[DD-PBE0 on HSE06 geometries] diamond (carbon), germanium–vacancy defect pair (Ge_C–v_C), charge -1, spin 1/2, about C2h symmetry, nucleus: C with 4 C at 1.54 to 1.56 Å, 2.46 Å from the atom with the most spin, mean of 4 alike: isotropic ¹³C hyperfine coupling a = 8.33 MHz, axial ¹³C hyperfine coupling b (A∥ = a + 2b) = 1.68 MHz, net spin on the atom (in its Voronoi cell) = 0.012 electrons
[harmonic transition-state theory on optB88-vdW//rev-vdW-DF2] reaction Rh(Cp)* → Rh(cyclo[CCHCHCHCH])* + H* on Al/Rh-terminated RhAl(110) precovered with 2.0 Al(CH3) per nm², 1.01 nm² surface supercell (remark: the same calculation in rev-vdW-DF2 missed its lab check on clean surfaces' barriers; an adsorbed state may be short-lived): log10 of the backward rate constant in s⁻¹ (300 °C, per site at unit coverages) = 7.9
[r2SCAN-D4/SMD//B3LYP-D4] aqueous Si-O scission with HF as the etching species (Si(OH)F2-OSiH3 cluster for SiO2), 4 added explicit waters, c(etchant) = 1 mol/L, along the associative path (remark: this method missed its lab check; the change with temperature is unreliable): log10 of the Eyring rate per bond in s⁻¹ (80 °C, 1 mol/L of etchant) = 6.5
[binary-encounter-Bethe (BEB) theory on Hartree-Fock orbitals with an ωB97M-V threshold] gaseous Rh(NH2)3, name: triamidorhodium (remark: not checked against measurements): total electron-impact ionization cross section at 8 eV = 0.00890 Å², total electron-impact ionization cross section at 10 eV = 0.348 Å², total electron-impact ionization cross section at 12 eV = 1.02 Å², total electron-impact ionization cross section at 15 eV = 2.54 Å², total electron-impact ionization cross section at 20 eV = 5.18 Å²
[HSE06-D3(BJ)//r2SCAN+rVV10] clean GaN(11-20), reaction PH3(g) → PH2* + H* (dissociative adsorption; PH2 goes to the Ga atom and H to the N atom) at two bonded surface atoms (bare Ga and bare N), 1.14 nm² cell (remark: not checked against measurements): adsorption energy before reaction (negative if bound) = -1.07 eV, reaction energy (from the separated reactants to the product) = -1.77 eV
[RPBE ΔSCF on r2SCAN+rVV10 geometries] W(110) (clean surface), N atom (bonded to H and 2 C, and to W of the surface) of intact adsorbed HNMe2, coverage = 0.88/nm2 (remark: its lab check passed, but had no case like this): core-level N 1s binding energy (from the Fermi level, calibrated to one measured line) = 400.13 eV
[ωB97M-V/SMD//B3LYP-D4] OH⁻-mediated Si–N bond breaking in the Si(NH2)3-NH2 cluster model of silicon nitride in water, 2 added explicit waters, c(etchant) = 1 mol/L, along the associative path (remark: this method missed its lab check): electronic energy of the product complex relative to the separated reactants = -92.3 kJ/mol
[r2SCAN+rVV10//rev-vdW-DF2] the reaction Al(hfac)(CH3)2* → Al(hfac)(CH3)* + CH3* on Rh(100), hfac: hexafluoroacetylacetonate (remark: the same calculation in rev-vdW-DF2 missed its lab check): activation barrier from the adsorbed reactant = 0.07 eV, energy of the transition state relative to the gas-phase reactant = -3.55 eV
[r2SCAN] amorphous In-Ga-Zn-O (In:Ga:Zn = 10:1:1), In atom (neighbours O at 2.05, 2.06, 2.11, 2.15 and 2.30 Å; nearest metal In at 3.30 Å; 3.4 Å from the defect) at interstitial H (charge +1; as a hydroxyl; nearest metals Ga at 2.4 Å, In at 2.6 Å, In at 2.8 Å, In at 2.9 Å and Zn at 3.2 Å) (remark: such values missed their lab check, which had only other elements; a learned potential made the glass; includes a lasting rearrangement of the glass; the sign means little, as η is near 1): quadrupole coupling C_Q of ¹¹⁵In = 244 MHz, field-gradient asymmetry η = 0.99
[r2SCAN] cassiterite (tin(IV) oxide), nitrogen–hydrogen defect pair (N_O–H_i), charge 0, Cs symmetry, local vibrational mode: the 4th highest of 4, in a phonon gap: share of the mode's kinetic energy (on the defect's N) = 0.61, share of the mode's kinetic energy (on the defect's H) = 0.04, share of the mode's kinetic energy (on a Sn 2.11 Å from the defect's N, the higher in share of 2 such) = 0.03, share of the mode's kinetic energy (on a Sn 2.11 Å from the defect's N, the lower in share of 2 such) = 0.03, share of the mode's kinetic energy (on a Sn 2.10 Å from the defect's N) = 0.02, angle of the motion from the c axis (for the defect's N) = 90 degrees
[HSE06] oxygen vacancy (V_O) close to the interface of ZnO(11-20) with amorphous Al2O3, 3-coordinated site (all Al) in amorphous Al2O3, 5.3 Å away from interface 2 (remark: one site in one model): net spin moment (charge state +2) = 0.00 μB, shortest distance across the vacancy, Al-Al (charge state +2) = 3.24 Å
[RPBE] Ge (Fd-3m), ordered alloy with Al on 1 of 16 Ge sites, neutral Ge15Al cell of symmetry F-43m, in tension along [111], other stresses relaxed: true tensile stress (at 1% tensile strain) = 1.03 GPa, true tensile stress (at 2.5% tensile strain) = 2.33 GPa, true tensile stress (at 5% tensile strain) = 4.76 GPa, true tensile stress (at 7.5% tensile strain) = 6.83 GPa, true tensile stress (at 10% tensile strain) = 8.65 GPa, true tensile stress (at 12.5% tensile strain) = 9.88 GPa